DFT results

## α-cristobalite SiO<sub>2</sub>(101) surface with 4.9 NH<sub>2</sub>/nm², band of the rock of CH3 bonded to Si (the 2nd highest in wavenumber of 3 such; 2 modes per cell) at the reacting site after the step N-H* + SiMe3(NMe2) → N-SiMe3* + HNMe2, cell area 1.6 nm²
r2SCAN+rVV10 results
remark: one of several forms of this termination; the product may have lower forms
assigned motion's contribution to the vibrational band: 60 %

## H-passivated Si(001)-2×1, band of the bend of SiH bonded to three Si (mixed with the rock of BH2 bonded to Ge and Si; the lower in wavenumber of 2 such; one mode per cell) at the reacting site after the step BH3(g) + H* → BH2* + H2(g) (at a surface Ge atom next to Si), cell area 2.4 nm²
r2SCAN+rVV10 results
remark: the product may have lower forms
assigned motion's contribution to the vibrational band: 71 %